First-principles data

[GFN1-xTB (tight binding)] Si5Ge2CSn2 (Cm): isotropic shear modulus μ (Hill approximation) = 35.98 GPa, Hill-averaged Young's modulus = 95.02 GPa, highest Γ-point phonon frequency of the simulation cell = 764.4 cm^-1, isotropic Poisson ratio (VRH) = 0.321, Vickers hardness H_V from an empirical formula = 5.432 GPa, longitudinal sound speed in the polycrystalline material = 5.703 km/s
[PET-OMat-S (machine-learned potential)] HfZr2Ru3Co3Al3 (Imm2): isotropic shear modulus μ (Hill approximation) = 89.26 GPa, Hill-averaged Young's modulus = 229.9 GPa, highest Γ-point phonon frequency of the simulation cell = 316.3 cm^-1, E_mix (ref. HfRuCoAl and ZrRuCoAl, both F-43m) = 0.185 meV/atom, isotropic Poisson ratio (VRH) = 0.288, longitudinal sound speed in the polycrystalline material = 5.867 km/s
[PBEsol] ordered Hf0.5Ti0.5S2 (Imma): isotropic shear modulus μ (Hill approximation) = 30.95 GPa, Hill-averaged Young's modulus = 76.52 GPa, highest Γ-point phonon frequency of the simulation cell = 347.3 cm^-1, isotropic Poisson ratio (VRH) = 0.236, longitudinal sound speed in the polycrystalline material = 4.314 km/s, speed of sound (shear waves, polycrystal) = 2.536 km/s
[MEAM (force field)] Pt2Ni5 (C2/m): isotropic shear modulus μ (Hill approximation) = 79.61 GPa, Hill-averaged Young's modulus = 211.8 GPa, isotropic Poisson ratio (VRH) = 0.330, longitudinal sound speed in the polycrystalline material = 4.852 km/s, speed of sound (shear waves, polycrystal) = 2.442 km/s, Debye temperature Θ_D from the average sound velocity = 354.6 K
[PET-MAD-S 1.6 (machine-learned potential)] Ti4GaC2Se (P-6m2): isotropic shear modulus μ (Hill approximation) = 112.2 GPa, Hill-averaged Young's modulus = 265.6 GPa, elastic stiffness coefficient c11 = 273.8 GPa, elastic stiffness coefficient c12 = 66.31 GPa, elastic stiffness coefficient c13 = 73.70 GPa, elastic stiffness coefficient c33 = 285.4 GPa
[PBEsol] Si2S3O (C2): isotropic shear modulus μ (Hill approximation) = 23.74 GPa, Hill-averaged Young's modulus = 56.00 GPa, E_mix (ref. SiS2 and SiO2, both I-42d) = 66.46 meV/atom, isotropic Poisson ratio (VRH) = 0.180, longitudinal sound speed in the polycrystalline material = 5.126 km/s, speed of sound (shear waves, polycrystal) = 3.203 km/s
[PET-OMAD-S (machine-learned potential)] Li4SnPbS4Se2 (Cm): isotropic shear modulus μ (Hill approximation) = 12.81 GPa, Hill-averaged Young's modulus = 33.58 GPa, highest Γ-point phonon frequency of the simulation cell = 390.1 cm^-1, E_mix (ref. Li2SnS2Se and Li2PbS2Se, both Cmc21) = 0.125 meV/atom, isotropic Poisson ratio (VRH) = 0.310, longitudinal sound speed in the polycrystalline material = 3.500 km/s
[PET-OMat-S (machine-learned potential)] CsPdBr3 (C2/m): isotropic shear modulus μ (Hill approximation) = 2.50 GPa, Hill-averaged Young's modulus = 6.62 GPa, isotropic Poisson ratio (VRH) = 0.327, longitudinal sound speed in the polycrystalline material = 1.575 km/s, speed of sound (shear waves, polycrystal) = 0.799 km/s, Debye temperature Θ_D from the average sound velocity = 77.51 K
[r2SCAN] RbAgO2 (Cmcm): isotropic shear modulus μ (Hill approximation) = 13.97 GPa, Hill-averaged Young's modulus = 36.55 GPa, isotropic Poisson ratio (VRH) = 0.309, longitudinal sound speed in the polycrystalline material = 3.377 km/s, speed of sound (shear waves, polycrystal) = 1.777 km/s, Debye temperature Θ_D from the average sound velocity = 213.9 K
[PBEsol] ordered Mg0.5Cd0.5O (Pmmn): isotropic shear modulus μ (Hill approximation) = 70.88 GPa, Hill-averaged Young's modulus = 183.5 GPa, isotropic Poisson ratio (VRH) = 0.295, longitudinal sound speed in the polycrystalline material = 6.247 km/s, speed of sound (shear waves, polycrystal) = 3.371 km/s
[PET-OMat-S (machine-learned potential)] ordered Ti2HfIr2CoAl0.5Ga1.5 (Fmm2): isotropic shear modulus μ (Hill approximation) = 49.03 GPa, Hill-averaged Young's modulus = 133.8 GPa, highest Γ-point phonon frequency of the simulation cell = 363.9 cm^-1, E_mix (ref. Ti2HfIr2CoAl2 and Ti2HfIr2CoGa2, both P-4m2) = -0.876 meV/atom, isotropic Poisson ratio (VRH) = 0.364, longitudinal sound speed in the polycrystalline material = 4.490 km/s
[EAM (force field)] NiAu4Ag (P4/mmm): isotropic shear modulus μ (Hill approximation) = 33.40 GPa, Hill-averaged Young's modulus = 93.07 GPa, elastic stiffness coefficient c11 = 204.1 GPa, elastic stiffness coefficient c12 = 107.7 GPa, elastic stiffness coefficient c13 = 133.7 GPa, elastic stiffness coefficient c33 = 155.8 GPa